Computed values

short-circuited TiN(111)/Pca2_1-Hf0.5Zr0.5O2(001)/TiN(111) heterostructure with each electrode terminated by its Ti plane, 8 cation planes thick, ordered alloy, rock-salt TiN strained to fit the film, abrupt single-domain model, polarization counted from cubic fluorite, with Hf in place of all the outermost cations at its top interface, polarized away from the top interface, planes counted from the interface that the polarization points away from by r²SCAN+rVV10 (remark: not checked against measurements; the film became distorted at an interface) → mean Bader charge per cation in cation plane 7 2.54 e, mean Bader charge per cation in cation plane 8 1.96 e
a shorted capacitor of polar (Pca21) HfO2 (001) between NiSi2(110) electrodes, 8 cation planes thick, fluorite-type NiSi2 strained to fit the film, abrupt single-domain model, polarization counted from cubic fluorite, polarized from bottom to top, with one O moved from the film's outermost layer into the electrode at the bottom interface, one per 79 Å², neutral cell, planes counted from the interface that the polarization points away from by r²SCAN+rVV10 (remark: not checked against measurements) → mean Bader charge per cation in cation plane 7 2.64 e, mean Bader charge per cation in cation plane 8 2.43 e
wurtzite Al0.67Sc0.33N(0001) sandwiched between short-circuited Ru(0001) electrodes, 8 cation planes thick, ordered alloy with zigzag chains of the rarer cation, hcp Ru strained to fit the film, abrupt single-domain model, with 1/3 N removed for each outermost cation at its top interface, polarized away from the top interface, planes counted from the interface that the polarization points away from by r²SCAN+rVV10 (remark: not checked against measurements) → mean Bader charge per cation in cation plane 7 2.22 e, mean Bader charge per cation in cation plane 8 2.12 e
a shorted capacitor of tetragonal (P4mm) PbTiO3 (001) between Ni-ended NiAl(001) electrodes, 16 cation planes thick, ending in TiO2 below and PbO above, CsCl-type NiAl strained to fit the film, abrupt single-domain model, polarized toward the top interface, planes counted from the interface that the polarization points away from by r²SCAN+rVV10 (remark: not checked against measurements) → mean Bader charge per cation in cation plane 7 2.29 e, mean Bader charge per cation in cation plane 8 1.43 e, mean Bader charge per cation in cation plane 9 2.29 e, mean Bader charge per cation in cation plane 10 1.43 e, mean Bader charge per cation in cation plane 11 2.29 e, mean Bader charge per cation in cation plane 12 1.43 e
ferroelectric o-phase (Pca21) Hf0.5Zr0.5O2 (001) layer between two grounded Mo (110) contacts, 8 cation planes thick, ordered alloy, bcc Mo strained to fit the film, abrupt single-domain model, polarization counted from cubic fluorite, with Mo in place of all the outermost cations and 1 O added for each outermost cation at its top interface, polarized away from the top interface, planes counted from the interface that the polarization points away from by r²SCAN+rVV10 (remark: not checked against measurements; the film became distorted at an interface) → mean Bader charge per cation in cation plane 7 2.66 e, mean Bader charge per cation in cation plane 8 2.31 e
ZrB2(0001)/w-Zn0.67Mg0.33O(0001)/ZrB2(0001) junction in short circuit with Zr termination of both electrodes, 8 cation planes thick, ordered alloy with zigzag chains of the rarer cation, AlB2-type ZrB2 strained to fit the film, single domain, planes counted from the interface that the polarization points away from by r²SCAN+rVV10 (remark: not checked against measurements; an interface reacted) → mean Bader charge per cation in cation plane 7 0.94 e, mean Bader charge per cation in cation plane 8 0.52 e
a shorted capacitor of tetragonal (P4mm) BaTiO3 (001) between Al(001) electrodes, 17 cation planes thick, ending in BaO, fcc Al strained to fit the film, started as one domain, polarity named as it started, planes counted from the interface that the polarization points away from by r²SCAN+rVV10 (remark: not checked against measurements; the film split into two opposed domains, so its polarization and field are only means; an electrode reconstructed) → mean Bader charge per cation in cation plane 7 1.56 e, mean Bader charge per cation in cation plane 8 2.26 e, mean Bader charge per cation in cation plane 9 1.55 e, mean Bader charge per cation in cation plane 10 2.25 e, mean Bader charge per cation in cation plane 11 1.55 e, mean Bader charge per cation in cation plane 12 2.25 e
a shorted capacitor of polar (Pca21) HfO2 (001) between C-ended TiC(111) electrodes, 8 cation planes thick, rock-salt TiC strained to fit the film, single domain, polarization counted from cubic fluorite, planes counted from the interface that the polarization points away from by r²SCAN+rVV10 (remark: not checked against measurements; an electrode reconstructed; an interface reacted) → mean Bader charge per cation in cation plane 7 2.65 e, mean Bader charge per cation in cation plane 8 2.44 e
(0001) slab of GaN in the wurtzite structure between the NiO2 faces of shorted LaNiO3(001) electrodes, 8 cation planes thick, cubic perovskite LaNiO3 strained to fit the film, single domain, planes counted from the interface that the polarization points away from by r²SCAN+rVV10 (remark: not checked against measurements; an electrode reconstructed; an interface reacted) → mean Bader charge per cation in cation plane 7 1.62 e, mean Bader charge per cation in cation plane 8 1.65 e
Mo(110)/wz-Al0.67Sc0.33N(0001)/Mo(110) heterostructure under short-circuit conditions, 8 cation planes thick, ordered alloy with zigzag chains of the rarer cation, bcc Mo strained to fit the film, single domain, with In in place of all the outermost cations at its top interface, polarized toward the top interface, planes counted from the interface that the polarization points away from by r²SCAN+rVV10 (remark: not checked against measurements; an interface reacted) → mean Bader charge per cation in cation plane 7 2.21 e, mean Bader charge per cation in cation plane 8 0.82 e